Calculated properties

BaHgGeTe4 (Ama2), temperature: 300 by HSE => lattice thermal conductivity in its best direction at 300 K by the Boltzmann equation in HSE06 0.59 W/(m K), mean lattice thermal conductivity with one isotope of each element at 300 K by the Boltzmann equation in HSE06 0.53 W/(m K), share of the heat-carrying phonons' scattering that is by four-phonon collisions at 300 K by the Boltzmann equation in HSE06 13.1 %, free path beyond which half of the heat is carried at 300 K by the Boltzmann equation in HSE06 27.7 nm, lattice thermal conductivity along a at 300 K by the Boltzmann equation in HSE06 0.42 W/(m K), lattice thermal conductivity along b at 300 K by the Boltzmann equation in HSE06 0.57 W/(m K)
LuB3O6 (Ibam) by HSE => calculated band gap 6.94 eV
LiGa7N7H (P3m1), (01-11) surface by r²SCAN (remark: may be polar) => surface energy 1.81 J/m2
ScZrMoTc3 (R3m) by r²SCAN => shear modulus 38 GPa, Young's modulus 106 GPa
LiAlS2 (P-4m2) by DD-RSH-CAM => calculated excess of the least direct gap over the band gap by DD-RSH-CAM 0.07 eV
GaAlO3 (Pna21) by r²SCAN => volume 9.5 Å³/atom
HgGa2P3H3Te (Cmc2_1) by HSEsol => electronic permittivity 7.20, lowest optical vibration at Γ 36 cm⁻¹, highest vibration at Γ, with the longitudinal shift 2415 cm⁻¹
V3SiC2 (P6_3/mmc) by r²SCAN => volume 10.4 Å³/atom
ZnSc6N4 (I4/mmm) by r²SCAN => volume 13.7 Å³/atom
RbVTeO6 (Ima2), temperature: 300 by Boltzmann equation in the hybrid HSE06 => mean lattice thermal conductivity in HSE06 at 300 K 2 W/(m K), lattice thermal conductivity in its worst direction at 300 K by the Boltzmann equation in HSE06 1.49 W/(m K), ratio of the best direction's lattice thermal conductivity to the worst's at 300 K by the Boltzmann equation in HSE06 1.75, mean width of the phonons, as a share of their frequency, in HSE06 at 300 K 3.4 %, share of the lattice thermal conductivity that is tunnelling between modes at 300 K by the Boltzmann equation in HSE06 26.08 %
Cs3SbTe4 (Pnma), temperature: 300 by r2SCAN+rVV10 => lattice thermal conductivity along c at 300 K by the Boltzmann equation in r2SCAN 0.20 W/(m K)
NaLaRh2O6 (Pmn2_1), (120) surface by r²SCAN => surface energy 1.29 J/m2
Ba3InP3 (Cmce) by HSE => calculated band gap 1.30 eV
K3VO4 (P2_13), (110) surface by r2SCAN+rVV10 => ionization energy 5.39 eV
InCl (Fm-3m) by optB86b-vdW => formation energy -0.93 eV/atom; vs lab value: InCl (P213): formation enthalpy -186.2 kJ/mol, or -0.9649 eV/atom (298.15 K)
AcCoC2 (P4_1) by r²SCAN => net magnetic moment 0.00 μB/atom
CoNiPt (P3112), (2-1-11) surface by r²SCAN => work function 5.04 eV
zinc-blende GaP (F-43m) by r2SCANh => net magnetic moment 0.00 μB/atom
TlNbI3Br2Cl (P1), (112) surface by r2SCAN+rVV10 => surface energy 0.15 J/m2
GaAl2SI5 (P-1) by r²SCAN => formation energy -0.77 eV/atom
Ba4ZrN4 (P-1), temperature: 300 by r²SCAN => lattice thermal conductivity in its best direction at 300 K by the Boltzmann equation in r2SCAN 1.27 W/(m K), mean lattice thermal conductivity with one isotope of each element at 300 K by the Boltzmann equation in r2SCAN 1.06 W/(m K), share of the heat-carrying phonons' scattering that is by four-phonon collisions at 300 K by the Boltzmann equation in r2SCAN 21.6 %, free path beyond which half of the heat is carried at 300 K by the Boltzmann equation in r2SCAN 7.4 nm, lattice thermal conductivity along a at 300 K by the Boltzmann equation in r2SCAN 1.12 W/(m K), lattice thermal conductivity along b at 300 K by the Boltzmann equation in r2SCAN 0.93 W/(m K)
Cu3HgZn2GaSiTe8 (P-4), temperature: 600, bands: hse06, doping: 19 by r2SCAN's bands fitted to HSE06's (with spin-orbit coupling) => band gap of the bands used, in HSE06 with spin-orbit coupling, negative for an overlap 0.76 eV
FeNi7 (Fm-3m) by r²SCAN => volume 10.7 Å³/atom
GeSi2O6 (P4_32_12) by G0W0@r2SCAN (with r2SCAN's spin-orbit coupling added) => calculated least direct gap by G0W0 with spin-orbit coupling 8.65 eV, calculated excess of the least direct gap over the band gap by G0W0 with spin-orbit coupling 0.00 eV
Ni5Be4Si2 (P-3m1) by r²SCAN => net magnetic moment 0.00 μB/atom
Sc7O2N5 (P-1) by r²SCAN => least plasma energy over polarisations 4.68 eV, ratio of the second-greatest to the greatest of the three principal plasma energies 0.97, share of sunlight that a flat surface absorbs 44 %, transmittance of daylight through a film 10 nm thick 95 %, plasmonic quality −ε1/ε2 at 633 nm 0.55, reflectance at 633 nm 34 %
TlTaWO6 (Ima2) by HSE => calculated band gap 4.68 eV
Bi2Te3 (C2/m) by G0W0@HSE06 with spin-orbit coupling => inversion energy by G0W0 (negative if inverted) 0.27 eV, margin of the class by G0W0 0.27 eV
NH4Na2Tl3Be2InAlF14 (P1) by r²SCAN => density 5.07 g/cm³, energy above competing phases 17 meV/atom, cohesive energy 4.24 eV/atom
Nb2AlB6 (P6/mmm) by r²SCAN => formation energy -0.52 eV/atom
Ag2Ga2TeS3 (C2) by AMSET without the carriers' screening of phonons (r2SCAN's bands fitted to HSE06's, with spin-orbit coupling) => share of polar phonons in the pure crystal's scattering of holes at 600 K 90 %, ratio of the best axis's peak power factor with holes at 600 K by AMSET to the worst axis's at that doping 1.5, peak power factor with holes at 600 K by AMSET along the best axis 5.8 μW/(cm K²), conductivity with 10¹⁹ holes per cm³ at 600 K by AMSET 7 S/cm, mobility with 10¹⁹ holes per cm³ at 600 K by AMSET 4 cm²/(V s)
Nb10C7 (C2/m) by r²SCAN => formation energy -0.61 eV/atom